Computed values

Pb2SnSe3 in Imm2, No. 44 / DFT-PBEsol / lowest optical phonon at the zone centre (negative if imaginary) 24.74 cm⁻¹
Fe4AsP3Te4 in P1, No. 1 / DFT (LDA) (remark: doubtful: it includes the strain energy of another functional's geometry) / energy of mixing from FePTe and FeAsTe in the P21/c structure 5.923 meV/atom